DFT results

When a Ga vacancy with added H near the interface of amorphous Al2O3 on amorphous InGaZnO4 (2.2 Å into the amorphous InGaZnO4 from interface 1) is calculated with HSE06 (remark: one site in one model; the passivant doesn't stay bonded at the defect; its depth differs with its charge; this method missed its lab check), the 17O isotropic hyperfine interaction at the main spin-bearing atom, charge state +3 is -27.7 MHz.